First-principles data

Within r²SCAN, a 2D sheet of SnPtSeS$_{3}$ (remark: doubtful) is found to have an EA of 4.74 eV.

Within LAK, V6CoNi in Pm-3 is found to have a DOS near E$_{F}$ (about ±0.4 eV) of 0.946 states/eV per atom.

A sheet of WSSe in R3m (2 layers) was studied in LAK, where its hole eff. mass (directional harmonic avg.) equals 0.945 m_e.

The (11-20) surface of MgCdSSe in P3m1 (8.3 Å film) was studied in PBE+D3(BJ), where its IP equals 6.23 eV.

The (11-20) surface of ScTlS2 in P63/mmc (7.6 Å film) was studied in r²SCAN (remark: doubtful: it includes the strain energy of another functional's geometry), where its γ$_{surf}$ equals 0.59 J/m^2.

Within MACE-MPA-0 (machine-learned potential), the (11$\bar{2}$0) face of In$_{2}$GaP$_{3}$ in P3m1 (8.1 Å film) is found to have a γ$_{surf}$ of 0.55 J/m^2.

Within PBE+D4, As$_{2}$SeS$_{2}$ in Cm is found to have an atomic volume of 21.3 Å³ per atom.

Within GGA-PBE, the (100) face of Sc$_{5}$AlN$_{6}$ in C2/m (14.2 Å film) is found to have a γ$_{surf}$ of 2.58 J/m^2.

Within GGA-PBEsol, Cs2SnGeBrCl5 in Pmmm (remark: doubtful: the gap is so narrow that the bands may be inverted) is found to have a hole eff. mass (directional harmonic avg.) of 0.047 m_e.

Within r²SCAN, SnPt2S2Se4 in C2 is found to have a hole eff. mass (directional harmonic avg.) of 0.690 m_e.

Within GGA-PBE, In$_{2}$Ga$_{2}$AsP$_{3}$ in Pm is found to have an energy of mixing ΔE$_{mix}$ (reference states: InGaP$_{2}$ and InGaAs$_{2}$, both in space group Pmc21) of 1.325 meV/atom.

The (11$\bar{2}$0) face of PtAg$_{3}$Cu$_{4}$ in R3m (4.1 Å film) was studied in DFT-LDA, where its calculated bandgap equals 0.00 eV.